The (101̄0) surface of trigonal SrCaVF₆ (P3̄1c) (terminated by Ca (out of CaVF₂) over 2 F, VF₂ (out of CaVF₂) and 2 F) was studied in r²SCAN+U, where its surface energy equals 0.82 J/m².

Within r2SCAN, the (11̄2) surface of triclinic BaSrLaBiO₆ (P1̄) (terminated by O over 2 O and O) is found to have a surface energy of 0.89 J/m².

The (110) surface of tetragonal BiGa₂S₄ (P4/nnc) (terminated by a half layer of Bi over S) was studied in r2SCAN, where its surface energy equals 0.35 J/m².

Within r2SCAN, the (001) surface of TaNi2 (I4/mmm) (ending in Ni over Ta) is found to have a surface energy of 2.71 J/m².

The (100) surface of tetragonal Pd₅SnAs (P4/mmm) (terminated by a half layer of Pd₂Sn over Pd₃As) was studied in r2SCAN, where its surface energy equals 1.18 J/m².

The (001) surface of orthorhombic CaSn (Cmcm) (terminated by a half layer of CaSn over CaSn) was studied in r2SCAN, where its surface energy equals 0.74 J/m².

The (100) surface of tetragonal Pr₅Tl₃ (I4/mcm) (terminated by Pr over Tl) was studied in r2SCAN, where its surface energy equals 0.99 J/m².

Within r²SCAN+U, the (010) surface of orthorhombic Ti₂VO₄ (Fdd2) (terminated by 2 O over Ti₂V) is found to have a surface energy of 1.37 J/m².

Within r²SCAN+rVV10, the (100) surface of monoclinic BaPd₂Bi₂ (P2₁/m) (terminated by Pd over BaPdBi) is found to have a surface energy of 0.87 J/m².

Within r2SCAN, the (100) surface of β-magnesium sulfate (terminated by O over S and 3 O) is found to have a surface energy of 0.96 J/m².

Within r2SCAN, the (100) surface of YScCu (Pnma) (ending in Cu over Sc) is found to have a surface energy of 1.36 J/m².

The (110) surface of monoclinic CuC₄ONH₇Cl (C2/m) (terminated by O over H) was studied in r²SCAN+rVV10, where its surface energy equals 0.11 J/m².

The (0001) surface of trigonal ScRh₃Ga₂ (P3̄m1) (terminated by a half layer of Rh over Ga) was studied in r2SCAN, where its surface energy equals 1.82 J/m².

The (001) surface of famatinite-type Cu₃AsSe₄ (terminated by a half layer of Cu over 2 Se) was studied in r2SCAN, where its surface energy equals 0.42 J/m².

Within r2SCAN, the (111) surface of A15 vanadium-gallium (terminated by a half layer of Ga over 3 V) is found to have a surface energy of 2.42 J/m².

The (111) surface of cubic LiCo₂Ge (Fm3̄m) (terminated by a half layer of Li over Co) was studied in r2SCAN, where its surface energy equals 1.60 J/m².

The (110) surface of tetragonal CsAgO (I4/mmm) (terminated by 2 Cs over AgO₂) was studied in r²SCAN+rVV10, where its surface energy equals 0.31 J/m².

The (100) surface of YCuSb2 (P4/nmm) (ending in YCuSb2 over YCuSb2) was studied in r2SCAN, where its surface energy equals 0.85 J/m².

The (211) surface of orthorhombic YCrB₄ (Pbam) (terminated by YCrB₄ over YCrB₄) was studied in r2SCAN, where its surface energy equals 2.55 J/m².

The (100) surface of V2SiO4 (Pnma) (ending in V over 2 O) was studied in r²SCAN+U, where its surface energy equals 1.18 J/m².

Within r2SCAN, the (10-11) surface of Ti5Ga3 (P63/mcm) (ending in Ti over Ga) is found to have a surface energy of 2.00 J/m².

Within r2SCAN, the (001) surface of LiNb10O18 (P21/c) (ending in half a plane of O over O, Nb, half a plane of O, Nb, 2 O, Nb, O, O, O, Nb, O, Nb, Li, Nb, O, Nb, O, O, O, Nb, 2 O, Nb and 2 O) is found to have a surface energy of 1.31 J/m².

The (001) surface of orthorhombic Y₃Pt (Pnma) (terminated by Pt over Y) was studied in r2SCAN, where its surface energy equals 1.20 J/m².

The (101) surface of Rb2Co3S4 (Ibam) (ending in S over S) was studied in r2SCAN, where its surface energy equals 0.49 J/m².